{"formula": "lead oxide Pb6O", "sg": "#163", "case": "-1% biaxial strain in the (0001) plane", "xc": "DFT (PBEsol)", "remark": "doubtful", "elastic strain energy [meV/atom]": 0.875}
{"formula": "intermetallic BaMg2Bi2", "sg": "#164", "case": "+2.4% uniaxial strain along [0001]", "xc": "DFT-LDA", "elastic strain energy [meV/atom]": 3.103, "uniaxial tensile stress (negative in compression) [GPa]": 1.292}
{"formula": "SnSi2Ge3", "sg": "#156", "case": "+1.6% uniaxial strain along [1-100]", "xc": "GFN1-xTB (tight binding)", "elastic strain energy [meV/atom]": 1.652, "uniaxial tensile stress (negative in compression) [GPa]": 1.321}
{"formula": "yttrium scandium gallium nitride YSc4GaN6", "sg": "#99", "case": "+1% uniaxial strain along [001]", "xc": "SevenNet-l3i5+D3(BJ) (machine-learned potential)", "elastic strain energy [meV/atom]": 0.607, "uniaxial tensile stress (negative in compression) [GPa]": 1.552}
{"formula": "strontium calcium silicide SrCaSi", "sg": "#62", "case": "-1% biaxial strain in the (001) plane", "xc": "DFT (PBEsol)", "elastic strain energy [meV/atom]": 1.310, "average in-plane stress (σ_xx + σ_yy)/2 (tensile > 0) [GPa]": -0.682}
{"formula": "Ni6GeSi5", "sg": "#25", "case": "-3.6% biaxial strain in the (001) plane, other dimensions held", "xc": "PET-OMat-S (machine-learned potential)", "elastic strain energy [meV/atom]": 38.69, "average in-plane stress (σ_xx + σ_yy)/2 (tensile > 0) [GPa]": -16.11}
{"formula": "tantalum oxide Ta2O5", "sg": "#65", "case": "-3.6% biaxial strain in the (001) plane, other dimensions held", "xc": "DFT-LDA", "elastic strain energy [meV/atom]": 78.71, "average in-plane stress (σ_xx + σ_yy)/2 (tensile > 0) [GPa]": -28.86}
{"formula": "molybdenum sulfide MoS2", "case": "2D slab, +3% uniaxial strain along a shortest lattice vector", "xc": "revPBE", "elastic strain energy [meV/atom]": 8.940, "uniaxial stress as force per unit width (positive for tension) [N/m]": 3.179}